First-principles data

r²SCAN gives the (011) facet of GaSr5O2 in Cmmm a γ_surf of 0.51 J/m².
r²SCAN predicts that the (11-1) facet of PbLiB5O10 in P2_1/c has a γ_surf of 0.75 J/m².
r²SCAN predicts that the (0001) facet of Gd2KH2S2 in R-3m has a γ_surf of 0.60 J/m².
r²SCAN predicts that the (001) surface of Ba3Cu2ScInO5Te2 in I4mm (remark: may be polar) has a γ_surf of 0.69 J/m².